Simulation summary

KAgN2S6 (R3m) by r2SCAN+SOC (remark: doubtful: the cell and its end members may not have kept one structure) → alloy formation enthalpy from the R3m parent compounds KNS3 and AgNS3 17.62 meV per atom